Computed values

Q: What does DFT (r2SCAN) give for SrCu2O2 in I41/amd (spin-restricted)?
A: The density is 5.62 g cm⁻³ and the E_coh is 4.58 eV/atom.
As measured, SrCu2O2 (I41/amd) has a density of 5.51 g/cm³ (single crystal, direct density measurement).

Q: What does DFT (r2SCAN) give for La3Mg3PtGe2 in P-62m?
A: The density is 6.27 g cm⁻³, the E_coh is 4.24 eV/atom and the DOS at EF is 0.586 per eV per atom.

Task: estimate the r²SCAN+rVV10 result for Sc2Te2Se in C2/m.
Answer: density 5.11 g cm⁻³, E_hull (compound itself excluded from the hull) 13 meV atom⁻¹ and E_coh 4.83 eV/atom

Q: What does DFT (r2SCAN) give for SrCaMoTe4 in P-1?
A: The density is 5.23 g cm⁻³, the E_hull (compound itself excluded from the hull) is 271 meV atom⁻¹, the E_coh is 3.65 eV/atom and the DOS at EF is 0.35 per eV per atom.

Q: What does DFT (r2SCAN) give for pyrochlore AlF3?
A: The density is 2.49 g cm⁻³, the E_hull (compound itself excluded from the hull) is 20 meV atom⁻¹ and the E_coh is 5.41 eV/atom.
In the lab, AlF3 (R-3c) shows a cohesive energy of 5.35 eV per atom (heats of formation). In the lab, AlF3 (trigonal, R-3c) shows a density of 3.1 g/cm³.

Task: estimate the DFT (r2SCAN) result for Fe3RhAl4 in I4/mmm.
Answer: density 6.17 g cm⁻³, E_hull (compound itself excluded from the hull) 61 meV atom⁻¹, E_coh 4.64 eV/atom and DOS at EF 0.47 per eV per atom

Q: What does r²SCAN+rVV10 give for InThMo2N5 in P21/m?
A: The density is 7.43 g cm⁻³, the E_hull (compound itself excluded from the hull) is 103 meV atom⁻¹, the E_coh is 5.82 eV/atom and the DOS at EF is 0.20 per eV per atom.

Task: estimate the r²SCAN+rVV10 result for CoTa2S6 in P21/m.
Answer: density 6.03 g cm⁻³, E_hull (compound itself excluded from the hull) -1 meV atom⁻¹ and E_coh 5.44 eV/atom

Task: estimate the DFT (r2SCAN) result for Ti2SiN4 in Pmma.
Answer: density 4.26 g cm⁻³, E_hull (compound itself excluded from the hull) 85 meV atom⁻¹, E_coh 6.22 eV/atom and DOS at EF 0.08 per eV per atom

Task: estimate the DFT (r2SCAN) result for Zr7B8N3 in R3m.
Answer: density 6.50 g cm⁻³, E_hull (compound itself excluded from the hull) 15 meV atom⁻¹, E_coh 7.11 eV/atom and DOS at EF 0.15 per eV per atom

Task: estimate the DFT (r2SCAN) result for BaCu3NbO5 in P1.
Answer: density 5.88 g cm⁻³, E_hull (compound itself excluded from the hull) 33 meV atom⁻¹ and E_coh 5.39 eV/atom

Task: estimate the DFT (r2SCAN) result for Sc2GeS3 in P-3m1.
Answer: density 3.85 g cm⁻³, E_hull (compound itself excluded from the hull) 437 meV atom⁻¹, E_coh 4.85 eV/atom and DOS at EF 0.32 per eV per atom